{"compound": "bare Ru(0001)", "system": "(cyclopentadienyl)tris(dimethylamido)hafnium adsorbed on a full inhibitor layer of 2,2,6,6-tetramethyl-3,5-heptanedione (enol) (bound by Hthd → C11H19O2* + ½ H2; 1.9 per nm²), less one molecule per cell,, 1.57 nm² cell", "method": "transition-state theory on optB88-vdW//r2SCAN+rVV10", "remark": "not checked against measurements; with estimated vibrations", "activation energy of non-dissociative desorption at 250 °C (Arrhenius) [eV]": 2.17, "log10[k_des,mol (s⁻¹)] at 150 °C": -2.0, "log10[k_des,mol (s⁻¹)] at 250 °C": 3.0, "log10[k_des,mol (s⁻¹)] at 350 °C": 6.3}
{"compound": "a-Al2O3 slab with 7.2 surface OH per nm²", "system": "Mo(CO)6 adsorbed on a full inhibitor layer of trichloro(propyl)silane (bound by Si(nPr)Cl3 + H* → SiC3H7Cl2* + HCl; 2.7 per nm²), 1.11 nm² supercell", "method": "transition-state theory on optB88-vdW//r2SCAN+rVV10", "remark": "not checked against measurements; one patch of a glass that a learned potential made; the slab has a lower form; with estimated vibrations", "activation energy of non-dissociative desorption at 250 °C (Arrhenius) [eV]": 0.85, "log10[k_des,mol (s⁻¹)] at 150 °C": 6.3, "log10[k_des,mol (s⁻¹)] at 250 °C": 8.3, "log10[k_des,mol (s⁻¹)] at 350 °C": 9.6}
{"compound": "a-SiO2 slab with 4.1 surface OH per nm²", "system": "tetrakis(dimethylamido)hafnium adsorbed on a full inhibitor layer of 2,2,6,6-tetramethyl-3,5-heptanedione (enol) (bound by Hthd + OH* → C11H19O2* + H2O; 1.4 per nm²), 1.45 nm² supercell", "method": "transition-state theory on rev-vdW-DF2//r2SCAN+rVV10", "remark": "not checked against measurements; one patch of a glass that a learned potential made; the reference layer relaxed to a lower form; the slab has a lower form; with estimated vibrations", "activation energy of non-dissociative desorption at 250 °C (Arrhenius) [eV]": 0.65, "log10[k_des,mol (s⁻¹)] at 150 °C": 11.3, "log10[k_des,mol (s⁻¹)] at 250 °C": 12.8}
{"compound": "a-Si3N4 with 4.3 NH2/nm² and 4.3 NH/nm²", "system": "dichlorobis(cyclopentadienyl)hafnium adsorbed on a full inhibitor layer of acetylacetone (enol) (bound by Hacac + NH2* → C5H7O2* + NH3; 3.4 per nm²), less one molecule per cell,, 1.16 nm² supercell", "method": "transition-state theory on ωB97M-V//r2SCAN+rVV10", "remark": "not checked against measurements; one patch of a glass that a learned potential made; the slab has a lower form; with estimated vibrations", "activation energy of non-dissociative desorption at 250 °C (Arrhenius) [eV]": 1.00, "log10[k_des,mol (s⁻¹)] at 150 °C": 5.7, "log10[k_des,mol (s⁻¹)] at 250 °C": 8.0, "log10[k_des,mol (s⁻¹)] at 350 °C": 9.5}
{"compound": "amorphous HfO2 with 6.7 OH per nm²", "system": "tricarbonyl(trimethylenemethane)ruthenium adsorbed on a full inhibitor layer of butylphosphonic acid (bound by BuPO3H2 + OH* → PC4H10O3* + H2O; 3.3 per nm²), less one molecule per cell,, 1.19 nm² cell", "method": "transition-state theory on ωB97M-V//r2SCAN+rVV10", "remark": "not checked against measurements; one patch of a glass that a learned potential made; with estimated vibrations", "activation energy of non-dissociative desorption at 250 °C (Arrhenius) [eV]": 0.76, "log10[k_des,mol (s⁻¹)] at 150 °C": 8.4, "log10[k_des,mol (s⁻¹)] at 250 °C": 10.2, "log10[k_des,mol (s⁻¹)] at 350 °C": 11.4}